r2SCAN gives NiV$_{6}$Sb (Pm$\bar{3}$) a real part of the dielectric function at 633 nm of -14 and an optical dielectric constant (imaginary part, 633 nm) of 31.